Simulation summary

r2SCAN+rVV10 with HSE06 band edges predicts that a Pnma LaGaO3 (100)/F-43m GaAs (110) stack has a ΔEv (film relative to the substrate) of -4.05 eV and a ΔEc (film relative to the substrate) of 0.153 eV. r2SCAN+rVV10 with HSE06 band edges gives a R-3 La4Ti3O12 (10-14)/I4/mmm BaO2 (001) stack a ΔEv (film relative to the substrate) of -0.462 eV and a ΔEc (film relative to the substrate) of 0.176 eV.